Computed values

With PBEsol ΔSCF on r²SCAN geometries, we obtain for a Hf atom (bonded to 5 O at 2.07 to 2.56 Å and 1 N at 2.14 Å; bonded to the added N; 2.7 Å into the orthorhombic Hf0.5Zr0.5O2 from the electrode's outer plane that the polarization points away from) at N on O's site (1.4 Å outside the electrode's outer plane that the polarization points away from) in a stack of TiN(111)/orthorhombic Hf₀.₅Zr₀.₅O₂/TiN(111) stack (remark: atoms' shifts narrowly missed their lab check; one small model of the interface; the stack's own moments are left out; a final state screened by an electron from the metal, up to 1 eV under the poorly screened one; the oxide's binding energies are probably too high) an E_B^F(Hf 4f, solid) − E_B^V(Hf 4f, HfF₄ gas) of -8.96 eV.
With PBEsol ΔSCF on r²SCAN geometries, we obtain for a Hf atom (bonded to 5 O at 1.96 to 2.69 Å and 1 Pt at 2.62 Å; 2.5 Å into the monoclinic HfO2(010) from the electrode's outer plane) in a stack of monoclinic HfO2(010) between Pt(111) electrodes (remark: atoms' shifts narrowly missed their lab check; one small model of the interface; the oxide's binding energies are probably too high) an E_B^F(Hf 4f, solid) − E_B^V(Hf 4f, HfF₄ gas) of -9.51 eV.
Calculations on a Hf atom (bonded to 6 O at 2.05 to 2.20 Å and 1 Mo at 3.52 Å; 2.7 Å into the monoclinic HfO2(010) from the electrode's outer plane) in a stack of (010)-oriented monoclinic HfO₂ between (110)-oriented molybdenum electrodes with an additional 5.6 oxygen atoms per square nanometre with r²SCAN ΔSCF (remark: atoms' shifts narrowly missed their lab check; one small model of the interface; a final state screened by an electron from the metal, up to 1 eV under the poorly screened one; the oxide's binding energies are probably too high) yield an E_B^F(Hf 4f, solid) − E_B^V(Hf 4f, HfF₄ gas) of -8.85 eV.
With PBEsol ΔSCF on r²SCAN geometries, we obtain for a Hf atom (bonded to 7 O at 2.03 to 2.82 Å; 3.0 Å from the defect's centre; 2.8 Å into the amorphous HfO2 from the electrode's outer plane) at F on N's site (in the electrode's outer plane) in a stack of amorphous HfO₂ layer between (001)-oriented TiN electrodes with an additional 5.2 oxygen atoms per square nanometre (remark: atoms' shifts narrowly missed their lab check; one small model of the interface; the stack has a lower, rebuilt form; includes a wider rearrangement of the stack; atoms move off their sites; the oxide's binding energies are probably too high) an E_B^F(Hf 4f, solid) − E_B^V(Hf 4f, HfF₄ gas) of -8.53 eV.
With r²SCAN ΔSCF, we obtain for a Hf atom (bonded to 8 O at 2.09 to 2.38 Å; 3.0 Å into the amorphous HfO2 from the electrode's outer plane) in a stack of amorphous HfO₂ capacitor with W(110) electrodes and 6.2 excess O atoms per nm² (remark: atoms' shifts narrowly missed their lab check; one small model of the interface; the stack has a lower, rebuilt form; a final state screened by an electron from the metal, up to 1 eV under the poorly screened one; the oxide's binding energies are probably too high) an E_B^F(Hf 4f, solid) − E_B^V(Hf 4f, HfF₄ gas) of -8.17 eV.
Calculations on the mean line of the regular Hf atoms inside the amorphous HfO2 in a stack of all-amorphous HfO₂-on-InGaZnO₄ stack with PBEsol ΔSCF on HSE06 geometries (remark: one small model of the interface) yield an E_B(Hf 4f, solid, from a-InGaZnO₄ VBM) − E_B(Hf 4f, HfF₄ gas, from E_vac) of -10.65 eV.
Calculations on the mean line of the regular Hf atoms inside the monoclinic HfO2 in a stack of monoclinic HfO₂(001) film on an amorphous SiO₂ substrate with HSE06 ΔSCF (remark: one small model of the interface) yield a difference of the Hf 4f binding energy from that of gaseous HfF4 (the solid's counted from the valence band maximum of monoclinic HfO2, and the gas's from the vacuum level) of -11.63 eV.
With PBEsol ΔSCF on r²SCAN geometries, we obtain for a Hf atom (bonded to 4 O at 2.03 to 2.15 Å and 2 W at 3.18 to 3.39 Å; 2.2 Å into the orthorhombic Hf0.5Zr0.5O2 from the electrode's outer plane that the polarization points towards) in a stack of W(001)/Hf₀.₅Zr₀.₅O₂/W(001) heterostructure with Hf₀.₅Zr₀.₅O₂ in the orthorhombic phase (remark: atoms' shifts narrowly missed their lab check; one small model of the interface; the oxide's binding energies are probably too high) an E_B^F(Hf 4f, solid) − E_B^V(Hf 4f, HfF₄ gas) of -9.20 eV.